Computed values

BeO (I4/m); r²SCAN; electrons per atom (filled shells, O 2p) 5.0; band centre from the valence band top (filled shells, O 2p) -2.45 eV
NaAsP2O8 (C2/m); r²SCAN; electrons per atom (filled shells, As 4s) 0.6; band centre from the valence band top (filled shells, As 4s) -12.02 eV; electrons per atom (filled shells, As 4p) 1.2; band centre from the valence band top (filled shells, As 4p) -8.24 eV; electrons per atom (filled shells, P 3p) 1.1; band centre from the valence band top (filled shells, P 3p) -5.50 eV
Y3Pt4Ge2 (C2/m); r²SCAN; electrons per atom (filled shells, Ge 4p) 3.0; band centre from the Fermi level (filled shells, Ge 4p) -3.59 eV
C18H10CrN2O6 (P-1); r²SCAN+rVV10; electrons per atom (filled shells, N 2p) 3.0; band centre from the valence band top (filled shells, N 2p) -6.68 eV; electrons per atom (filled shells, H 1s) 0.7; band centre from the valence band top (filled shells, H 1s) -6.04 eV; electrons per atom (filled shells, Cr 3d) 5.4; band centre from the valence band top (filled shells, Cr 3d) -1.72 eV